Simulation summary

K2Ni3O7 (P-1); DFT (PBEsol); net magnetization: 0.0 μ_B/atom
Na4Sn3GeP4 (P3m1); r2SCAN+rVV10; E$_{form}$: -0.4 eV/atom